Simulation summary

Lu2MoN2O2 (#187) (at a pressure of 2.5 GPa) was studied in DFT (PBE), where its lattice constant a equals 3.326 Å, its lattice constant c equals 9.613 Å, its density equals 9.123 g/cm³, its mean distance to the nearest neighbour equals 2.149 Å and its mean distance from the Lu site to its 6 nearest neighbours equals 2.342 Å. Within MACE-MPA-0 (machine-learned potential), Mn3Fe3GaSi (R3m) (+1% uniaxial strain along [0001]) is found to have an energy relative to the unstrained cell of 1.053 meV/atom and a uniaxial stress, positive in tension of 2.855 GPa. Within PBE+D3(BJ), ordered W0.75Mo0.25Se2 (#25) (+3% [010] uniaxial strain, lateral dimensions fixed) is found to have a hole mass (harmonic mean over directions) of 0.989 m_e, an energy relative to the unstrained cell of 2.892 meV/atom and a uniaxial stress, positive in tension of 1.522 GPa. ordered Mg0.5Cd0.5S (#160) (under biaxial strain of -1% in the (0001) plane) was studied in DFT (PBEsol), where its volume equals 23.4 Å³ per atom. ordered Cd0.5Hg0.5S0.5Se0.5 (#156) was studied in DFT (PBE), where its formation energy equals -0.38 eV per atom. Within GFN1-xTB (tight binding), AlB3N3As (#44) (remark: doubtful: it relaxed to a cell whose proportions differ from the given one's by over 8%) is found to have a hole mass (harmonic mean over directions) of 0.704 m_e. Within DFT (PBEsol), Ba2CaAs2 (#36) (under biaxial strain of +1.2% in the (001) plane) is found to have a volume of 35.0 Å³ per atom. ordered Sn0.25Ge0.25Si0.5O2 (#1) (under uniaxial strain of -0.75% in the [001] direction) was studied in DFT (r2SCAN), where its longest distance from O to its first shell of neighbours equals 1.955 Å. Within WC, NbNi9Al2 (P4/mmm) (remark: doubtful) is found to have a density of states within about 0.4 eV of the Fermi level of 0.500 states/eV per atom. AuCuMn2As2 (#115) was studied in PET-OMat-S (machine-learned potential), where its elastic constant C11 equals 85.21 GPa, its elastic constant C12 equals 102.9 GPa, its elastic constant C13 equals 60.25 GPa, its elastic constant C33 equals 109.4 GPa and its elastic constant C44 equals 7.87 GPa. Within rev-vdW-DF2, NbWTe4 (#187) (under uniaxial strain of -0.5% in the [1-100] direction) is found to have a volume of 25.9 Å³ per atom. Within DFT (PBEsol), ordered Ge0.25Si0.75O2 (#65) is found to have an electron effective mass of 0.42 electron masses.